First-principles data

polar orthorhombic (Pca21) Hf₀.₅Zr₀.₅O₂ with C on 3.12% of the cation sites (stress-free, single Zr₁₆Hf₁₅CO₆₄ special quasirandom structure, collective polarization reversal through the nonpolar tetragonal intermediate) was studied in HSE06 on r2SCAN+rVV10 geometries (remark: the tetragonal structure is distorted), where its calculated band-gap energy (at the transition state) equals 5.81 eV. Within PBEsol, Ga-doped layered hexagonal Al₀.₆₇Sc₀.₃₃N (25% of cation sites, layers held flat) (0 GPa, Al₂₀Sc₁₆Ga₁₂N₄₈ quasirandom supercell, single configuration) (remark: the same calculation in HSE06 missed its lab check) is found to have a calculated band-gap energy (counting any defect levels) of 1.66 eV. rutile TiO2 with 1 Si for Ti in 8 formula units ((101) film clamped to the lattice of IrO2, space group P-1) was studied in DD-PBE0 on r2SCAN+rVV10 geometries (remark: not checked against measurements), where its calculated band-gap energy equals 3.14 eV. Within PBEsol, Ga-doped layered hexagonal Al₀.₇₅Sc₀.₂₅N (16.7% of cation sites, layers held flat) (wz (0001) in-plane lattice, ε∥ = 0%, 1 SQS, Al₂₈Sc₁₂Ga₈N₄₈) (remark: the same calculation in HSE06 missed its lab check) is found to have a calculated band-gap energy (counting any defect levels) of 1.79 eV. Within HSE06 on r2SCAN+rVV10 geometries, the (010) 180° DW in polar Pca21-phase Hf₀.₅Zr₀.₅O₂ (with the tetragonal pattern kept and the polar layers in register, cations ordered in planes that alternate along c, at +2% biaxial strain across the polar axis) (remark: not checked against measurements) is found to have a calculated band-gap energy (of a single domain, on the supercell's k-mesh) of 5.59 eV, a calculated band-gap energy (with the walls, on the supercell's k-mesh) of 5.57 eV, a ΔEv (relative to single domain) of 0.04 eV and a conduction band minimum relative to that of a single domain of 0.02 eV. Within LDA, w-GaN:Lu with Lu at 16.7% of cation sites ((0001) film, biaxial strain ε = +3%, one quasi-random cation arrangement in a Ga₄₀Lu₈N₄₈ cell) (remark: the same calculation in HSE06 missed its lab check) is found to have a calculated band-gap energy (counting any defect levels) of 1.73 eV. wurtzite GaN with Zn on 16.7% of the cation sites and Si on 16.7% of the cation sites ((0001) film at +2% biaxial strain, one quasi-random Ga32Zn8Si8N48 cell) was studied in HSE06 on r2SCAN+rVV10 geometries (remark: this method missed its lab check), where its calculated band-gap energy (counting any defect levels) equals 2.61 eV. HfO₂:(Sc,F) in the polar Pca2₁ phase, 6.25% cation-site Sc and 3.12% anion-site F (stress-free, single Hf₃₀Sc₂O₆₂F₂ special quasirandom structure, collective polarization reversal through the nonpolar tetragonal intermediate) was studied in HSE06 on r2SCAN+rVV10 geometries, where its calculated band-gap energy (at the transition state) equals 6.34 eV. Hf₀.₅Zr₀.₅O₂ in the orthorhombic Pbcn structure with 6.25% Ce substitution on the cation sublattice (on a (001) polar-phase template at -2% epitaxial strain, in its own energetically favored orientation, one Hf₁₅Zr₁₅Ce₂O₆₄ quasirandom configuration) was studied in r2SCAN+rVV10 (remark: not checked against measurements), where its calculated band-gap energy (counting any defect levels) equals 2.51 eV. Within HSE06 on r2SCAN+rVV10 geometries, brookite TiO2 with 1 Zn for Ti and 1 O vacancy in 16 formula units (lowest arrangement found, stress-free, space group P1) (remark: not checked against measurements; the brookite cell's phonons weren't tested) is found to have a calculated band-gap energy of 3.99 eV. Within HSE06 on r2SCAN+rVV10 geometries, wurtzite AlN with Ca on 16.7% of the cation sites and Si on 16.7% of the cation sites ((0001) film at +1% biaxial strain, one quasi-random Al32Ca8Si8N48 cell) (remark: this method missed its lab check) is found to have a calculated band-gap energy (counting any defect levels) of 3.59 eV. anatase TiO2 with 2 B for Ti and 1 O vacancy in 16 formula units (lowest arrangement found, stress-free, space group P-1) was studied in HSE06 on r2SCAN+rVV10 geometries (remark: not checked against measurements), where its calculated band-gap energy equals 3.83 eV. Within LDA, wurtzite AlN with Sr on 12.5% of the cation sites and Ti on 12.5% of the cation sites (stress-free, one quasi-random Al36Sr6Ti6N48 cell) (remark: the same calculation in HSE06 missed its lab check) is found to have a calculated band-gap energy (counting any defect levels) of 0.89 eV. wurtzite Ga0.75Sc0.25N with In on 2.08% of the cation sites (stress-free, one quasi-random Ga35Sc12InN48 cell, uniform polarization reversal through the layered hexagonal structure) was studied in HSE06 on r2SCAN+rVV10 geometries, where its calculated band-gap energy (at the transition state) equals 2.75 eV. Within PBEsol, perovskite SrSnO3 ((110) film at -2% biaxial strain, space group Pnma) (remark: not checked against measurements) is found to have a calculated band-gap energy of 2.20 eV. rock-salt GaN with 18.8% Hf substitution and 6.25% compensating cation vacancies (both per cation site) (0 GPa, Ga₃₆Hf₉N₄₈ quasirandom supercell, single configuration) was studied in HSE06 on r2SCAN+rVV10 geometries (remark: this method missed its lab check), where its calculated band-gap energy (counting any defect levels) equals 2.98 eV. Within HSE06 on r2SCAN+rVV10 geometries, w-AlN:Sc with Sc at 4.17% of cation sites (no applied stress, one quasirandom Al₄₆Sc₂N₄₈ supercell, single-domain homogeneous reversal by way of the h-BN-type structure) is found to have a calculated band-gap energy (at the transition state) of 4.55 eV. polar orthorhombic ZrO₂ containing Si on 6.25% of cation sites and uncompensated V_O on 3.12% of O sites (0 GPa, Zr₃₀Si₂O₆₂ quasirandom supercell, single configuration) was studied in HSE06 on r2SCAN+rVV10 geometries (remark: not checked against measurements), where its calculated band-gap energy (counting any defect levels) equals 2.03 eV. Within r²SCAN, antipolar orthorhombic (Pbca) ZrO2 with Gd on 6.25% of the cation sites and compensating vacancies on 1.56% of the O sites (clamped to the polar phase's (001) plane at -1% biaxial strain, in its own lowest orientation, one quasi-random Zr30Gd2O63 cell) (remark: not checked against measurements; 4f levels left out) is found to have a calculated band-gap energy (counting any defect levels) of 3.90 eV. zinc blende Al0.75Sc0.25N with Ca on 2.08% of the cation sites and Hf on 2.08% of the cation sites (stress-free, one quasi-random Al34Sc12HfCaN48 cell) was studied in r2SCAN+rVV10 (remark: the same calculation in HSE06 missed its lab check), where its calculated band-gap energy (counting any defect levels) equals 2.69 eV. Within rev-vdW-DF2, a Janus MoSSe monolayer (S-Mo-Se, Se facing up) on a single MoSe₂ layer in AbA BcB registry (bottom-up stacking notation, uppercase anions, strained into a commensurate 1×1 cell) (remark: not checked against measurements) is found to have a calculated band-gap energy of 0.81 eV. Ta/N co-substituted tetragonal HfO₂ of space group P42/nmc, with Ta on 3.12% of cation sites and N on 1.56% of anion sites (0 GPa, Hf₃₁TaO₆₃N quasirandom supercell, single configuration) was studied in HSE06 (remark: not checked against measurements; the tetragonal cell is distorted, and is tetragonal only on average), where its calculated band-gap energy (counting any defect levels) equals 5.55 eV. Within HSE06 on r2SCAN+rVV10 geometries, wurtzite GaN with Zn on 6.25% of the cation sites and compensating vacancies on 2.08% of the N sites (stress-free, one quasi-random Ga45Zn3N47 cell) (remark: this method missed its lab check) is found to have a calculated band-gap energy (counting any defect levels) of 1.86 eV. Within HSE06 on r2SCAN+rVV10 geometries, the tetragonal (P42/nmc) phase of ZrO₂ doped with Sc on 6.25% of cation sites, with 1.56% of the O sites vacant for charge compensation (on a (111) polar-phase template at -1% epitaxial strain, in its own energetically favored orientation, one Zr₃₀Sc₂O₆₃ quasirandom configuration) (remark: not checked against measurements) is found to have a calculated band-gap energy (counting any defect levels) of 5.58 eV.